Computed values

- ordered WS1.5Se0.5 (Cm), two-dimensional structure, 1-layer slab: HSE06@PBE (remark: doubtful) ionization potential 5.48 eV
- rutile-type zinc difluoride, (110) facet, slab thickness = 13.6 Å: PBE+D3(BJ) ionization potential 8.17 eV
- WTe2, Sc substituting for W in a sheet, 1 in 12: r²SCAN+rVV10 (remark: doubtful) ionization potential 4.85 eV
- MgZnTe2 (R3m), (11-20) surface, 4.4 Å film: PW91 ionization potential 5.68 eV
- ordered GaSe0.125S0.875, two-dimensional structure: HSE06@PBE (remark: doubtful) ionization potential 6.72 eV
- zinc-blende Si0.5Ge0.5, (110) facet, d_slab = 7.8 Å, hydrogen termination: DFT (PBEsol) ionization potential 4.56 eV
- ordered W0.5Mo0.5Te2 (Pmma), two-dimensional structure, layer count 2: HSE06@PBE ionization potential 4.83 eV
- disilicon dinitride oxide (Si2N2O) (Cmc2_1), (010) facet, slab thickness = 8.3 Å: HSE06 hybrid DFT ionization potential 7.46 eV
- lithium cadmium zinc phosphide Li2CdZnP2 (R3m), (11-20) facet, slab thickness = 4.2 Å: DFT (PBEsol) ionization potential 4.25 eV
- WMoS3Se (Cm), two-dimensional structure, layer count 3: PBE+D3(BJ) (remark: doubtful) ionization potential 5.58 eV
- GeSc2SeTe3 (Imm2), (100) facet, slab thickness = 14.5 Å: HSE06 hybrid DFT ionization potential 5.04 eV
- hafnium zirconium titanium sulfide HfZr2TiS8 (Amm2), two-dimensional structure, layer count 2: HSE06 hybrid DFT (remark: doubtful) ionization potential 6.92 eV
- Si4H, two-dimensional structure, outermost H replaced by Br: DFT (PBEsol) ionization potential 5.09 eV
- rutile HfO2 (P42/mnm), (110) surface, 13.5 Å film: r2SCAN meta-GGA ionization potential 7.66 eV
- NbSi3C4 (R3m), (11-20) facet, slab thickness = 6.3 Å: r2SCAN meta-GGA ionization potential 4.64 eV
- ordered InP0.5Sb0.5 (P3m1), (11-20) facet, slab thickness = 4.4 Å: DFT (PBEsol) ionization potential 5.26 eV
- rhombohedral bismuth(III) selenide, two-dimensional structure, 1-layer slab: PBE+D3(BJ) ionization potential 5.94 eV
- AlBN2 (P3m1), (11-20) facet, slab thickness = 5.7 Å: r2SCAN meta-GGA ionization potential 5.26 eV
- wurtzite InN (P63mc), (10-10) surface, 15.3 Å film: HSE06 hybrid DFT ionization potential 5.68 eV
- β-gallium(III) oxide (C2/m), (100) facet, slab thickness = 6.1 Å: DFT (PBE) ionization potential 7.05 eV
- ordered SnSe1.25S0.75 (Cm), two-dimensional structure, layer count 2: PBE+D3(BJ) (remark: doubtful) ionization potential 6.00 eV
- boron nitride (BN) (P-6m2), two-dimensional structure, layer count 2: HSE06 hybrid DFT (remark: doubtful) ionization potential 6.68 eV
- scandium indium oxide ScInO3 (R-3), (0001) facet, slab thickness = 14.2 Å: HSE06 hybrid DFT ionization potential 7.13 eV
- Ga5PAs2Sb2 (Imm2), (100) facet, slab thickness = 8.3 Å: RPBE+D3 ionization potential 4.79 eV
- gallium aluminum arsenide Ga2AlAs3 (P3m1), (11-20) facet, slab thickness = 8.0 Å: WC ionization potential 5.05 eV
- B2AsSb (R3m), (11-20) facet, slab thickness = 7.0 Å: HSE06 hybrid DFT ionization potential 5.42 eV
- ordered Ga0.5Al0.5P (P3m1), (11-20) facet, slab thickness = 3.8 Å: r2SCAN meta-GGA ionization potential 6.09 eV
- alpha-quartz germania (P3_221), (0001) facet, slab thickness = 9.5 Å: PBE+D3(BJ) ionization potential 8.19 eV
- BiSbSe2Te, two-dimensional structure: PBE+D3 ionization potential 5.64 eV
- antimony triselenide (Sb2Se3), two-dimensional structure: HSE06 hybrid DFT ionization potential 5.47 eV
- cadmium tin chloride CdSnCl4, two-dimensional structure: HSE06@PBE ionization potential 7.45 eV
- stannic oxide (SnO2) (P3_221), (0001) facet, slab thickness = 6.3 Å: r2SCAN meta-GGA ionization potential 8.03 eV; vs lab value: SnO2 (P42/mnm): ionisation energy 8.6 eV